Calculated properties

When Al3CuPtRu (#65) is calculated with r²SCAN, the calculated band gap Eg is 0.0 eV.